We ran r2SCAN+rVV10 on rutile TiO2 with 2 La for Ti and 1 O vacancy in 12 formula units (lowest arrangement found, stress-free, space group P1, the ideal rutile cell's axes a ≤ b) (remark: not checked against measurements; the rutile cell is probably only metastable; the rutile cell is partly reconstructed; the rutile cell can't hold a distortion that may lower it; an anion lies between two sites, so this means little; undoped rutile TiO2 comes out much too soft; includes local shifts around the defects) and found that its average Ti polar off-centering along a is 0.110 Å, its b component of the average Ti polar displacement is 0.158 Å and its site-averaged Ti polar displacement δc is 0.071 Å.

We ran r2SCAN+rVV10 on TiO2 in the rutile structure with Nd on 2 of the Ti sites and 1 O site left vacant in 12 formula units (stress-free P1 cell, most stable atomic arrangement found, axes from the ideal rutile unit cell (a ≤ b)) (remark: not checked against measurements; the rutile cell is partly reconstructed; the rutile cell can't hold a distortion that may lower it; an anion lies between two sites, so this means little; undoped rutile TiO2 comes out much too soft; includes local shifts around the defects) and found that its average Ti polar off-centering along a is 0.076 Å, its b component of the average Ti polar displacement is 0.081 Å and its site-averaged Ti polar displacement δc is 0.019 Å.

We ran r2SCAN+rVV10 on rutile-phase TiO2 containing 1 Sc and 1 V in place of Ti atoms per 8 formula units (stress-free P1 cell, most stable atomic arrangement found, axes from the ideal rutile unit cell (a ≤ b)) (remark: not checked against measurements; undoped rutile TiO2 comes out much too soft; includes local shifts around the defects) and found that its average Ti polar off-centering along a is 0.009 Å, its b component of the average Ti polar displacement is 0.037 Å and its site-averaged Ti polar displacement δc is 0.015 Å.

When the 8-formula-unit BaTiO3 perovskite supercell with 6 Zr substituted for Ti (one quasi-random cell, stress-free, space group Cmc21, pseudocubic axes a ≤ b ≤ c) is calculated with DFT (PBEsol) (remark: not checked against measurements; includes local shifts around the defects), the average Ti polar off-centering along a is 0.000 Å, the b component of the average Ti polar displacement is 0.000 Å and the site-averaged Ti polar displacement δc is 0.172 Å.